DFT results

Q: What does r2SCAN+rVV10 give for GaMoSbSe5 (P1)?
A: The calculated minimum direct band gap is 0.83 eV.

Task: estimate the DFT (r2SCAN) result for Cu6NiCo3 (#160).
Answer: formation energy per atom 0.03 eV atom⁻¹

Q: What does r2SCAN+rVV10 give for YC3N5 (#11)?
A: The mean atomic volume is 14.5 Å3/atom.

Task: estimate the r2SCAN+U+rVV10 result for Cu3(SeO3)2F2 (C2/m).
Answer: mean atomic volume 13.1 Å3/atom

Q: What does DFT (r2SCAN) give for V2Sc5MgLiN8 (#157) (spin-unpolarized)?
A: The crystal density is 4.41 g/cm3 and the E_coh is 5.82 eV atom⁻¹.

Q: What does r2SCAN+D4 give for VFe3SeS3 (#9)?
A: The net magnetic moment μ is 0.00 μB per atom.

Task: estimate the r2SCAN+U result for Ni3IrO5 (C2/c) (remark: the magnetic order is undecided).
Answer: max. atomic moment 1.69 Bohr magnetons, saturation magnetization 0.13 T, unsigned degree of spin polarisation at EF 98 % and energy change from FM to the most stable non-FM ordering -51 meV per magnetic atom

Q: What does r2SCAN+rVV10 give for RuSi2O7 (#11)?
A: The mean atomic volume is 13.4 Å3/atom.